Simulation summary

Sr$_{8}$Sb$_{4}$H$_{2}$O [I4/mmm] was studied in r2SCAN+rVV10, where its volume equals 28.5 Å³ per atom.